formula & symmetry & case & method & surface energy [J m⁻²] \\
\hline
CuO (copper oxide) & No. 131 & (101)-oriented surface, 10.1 Å thick film & PET-MAD-S 1.6 (machine-learned potential) & 0.81 \\